Computed values

formula; symmetry; theory; result
Pr2NiO4; I4/mmm; r2SCAN+U; "mean Pr Bader volume 17.0 Å³; mean Ni Bader volume 7.7 Å³; mean O Bader volume 12.6 Å³"
orthorhombic ZrFeZn2; Cmcm; r²SCAN; largest sphere-integrated spin magnetic moment 2.68 Bohr magnetons
orthorhombic HfTaMo; Amm2; r²SCAN; "L* value 82; a* value -1; CIE 1976 b* coordinate 1; CIELAB chroma C* 2"
hexagonal Ca6NiAs2; P-62m; r2SCAN+rVV10; "Ni-site V_zz 3.08 ×10²¹ V/m²; EFG asymmetry parameter η at the Ni site 0.00; magnitude of the Ni quadrupole coupling constant 12.0 MHz; position of the highest-frequency peak in the nickel NQR spectrum 6.02 MHz; As-site V_zz 1.46 ×10²¹ V/m²; EFG asymmetry parameter η at the As site 0.00"
TiMn4Co10Ga5; R-3m; r²SCAN; net magnetic moment μ 0.00 μ_B/atom
tetragonal SrIrAl6; P4/mmm; r²SCAN; "spectral extent of optical hyperbolicity 0.00 eV; interband ε_2 averaged over 800–2500 nm 37"
orthorhombic Y2NiRuGa4; Amm2; r²SCAN; "imaginary part of the interband dielectric function at 0.5 eV 88; imaginary part of the interband dielectric function at 0.75 eV 41; imaginary part of the interband dielectric function at 1 eV 30; imaginary part of the interband dielectric function at 1.25 eV 23; imaginary part of the interband dielectric function at 1.5 eV 19; imaginary part of the interband dielectric function at 2 eV 19"
monoclinic Rb3Ca2CuCl9; C2/m; HSE06; maximum absolute local magnetic moment on Cu (atomic-sphere integration) 0.71 Bohr magnetons